DFT results

We ran DFT (PBE) on Cs3Br2Cl (Immm) and found that its mass density is 3.40 g/cm³, its decomposition energy ΔEd (compound minus competing phases) is 3 meV atom⁻¹ and its crystal binding energy relative to isolated atoms is 2.93 eV/atom.
We ran r2SCAN meta-GGA on tantalum digermanide (I4/mmm) and found that its net spin moment is 0.00 μB/atom.
When Lu₃CuSiS₇ (P6₃) is calculated with r2SCANh, the calculated smallest direct gap is 3.09 eV, the mass density is 6.02 g/cm³ and the decomposition energy ΔEd (compound minus competing phases) is 20 meV atom⁻¹.
We ran r2SCAN+U on AuVF₇ (C2/m) and found that its net spin moment is 0.00 μB/atom.
When LiMgP (P4̄3m) is calculated with HSEsol, the net spin moment is 0.00 μB/atom.
We ran r2SCAN meta-GGA on LaPt2Al (I41/amd) and found that its E_form is -1.23 eV/atom.
When RbVF₆ (R3̄) (nonmagnetic calculation) is calculated with r2SCAN meta-GGA, the mass density is 2.21 g/cm³ and the crystal binding energy relative to isolated atoms is 4.40 eV/atom.
When LiGeTaO₅ (Cc) (gap: HSE06) is calculated with the Bethe-Salpeter equation (on r2SCAN's bands, from HSE06's gap), the first bright exciton energy (based on the HSE06 gap) is 4.67 eV.